First-principles data

stannite-type Cu2HgSnTe4, scandium-on-tin substitution, 1 of 4 replaced by r2SCAN → substitution energy -2.0 eV
TaSnS2Se2 [P-3m1, no. 164], bromine-on-sulfur substitution, 1 of 8 replaced by rev-vdW-DF2 → substitution energy 0.2 eV
Mo2C [P-31m, no. 162], rhenium-on-molybdenum substitution, 1 of 18 replaced by MACE-MPA-0 (machine-learned potential) → substitution energy 0.4 eV
Y2CoZn [Fm-3m], Ni substituting for Co, 1 in 8 by PET-OMat-S (machine-learned potential) → substitution energy -0.5 eV
LaGa [C2/c], Pb substituting for Ga, 1 in 14 by PET-OMat-S (machine-learned potential) → substitution energy 0.0 eV
CrFeRh14 [P4/mmm], Pt substituting for Rh (site 2 of 5), 1 in 28 by PET-OMat-S (machine-learned potential) → substitution energy -0.2 eV
Ag2Cu2TiS4 [I-42m], Al substituting for Ti, 1 in 4 by r2SCAN+D3(BJ) → substitution energy 2.6 eV
Rh7Ga [Fm-3m], Sn substituting for Ga, 1 in 4 by r2SCAN → substitution energy 0.4 eV
beta-InSe, zinc-on-selenium substitution, 1 of 16 replaced by HSE06+D3(BJ) (remark: doubtful: it includes the strain energy of another functional's geometry) → substitution energy 3.5 eV
tetragonal SiS2, copper-on-silicon substitution, 1 of 8 replaced by HSE06 (remark: doubtful: it includes the strain energy of another functional's geometry) → substitution energy 4.9 eV
La2LuScO6 [P-6m2], S substituting for O (next to 3 Lu), 1 in 24 by r2SCAN+D3(BJ)-ATM → substitution energy 3.2 eV
TaFeSi [Pnma, no. 62], tungsten-on-tantalum substitution, 1 of 8 replaced by HSE06 → substitution energy 1.0 eV
MgCd2ZnO4 [C2/m, no. 12], mercury-on-cadmium substitution, 1 of 8 replaced by HSE06 → substitution energy 2.1 eV
2H-BaNiO3 [P6_3/mmc, no. 194], silicon-on-nickel substitution, 1 of 6 replaced by HSE06 → substitution energy -5.9 eV
KAgSe [P4/nmm, no. 129], lead-on-silver substitution, 1 of 8 replaced by r2SCAN → substitution energy 1.3 eV
SnGeSi10 [Pmm2, no. 25], cobalt-on-silicon substitution (site 7 of 10), 1 of 20 replaced by r2SCAN → substitution energy 1.8 eV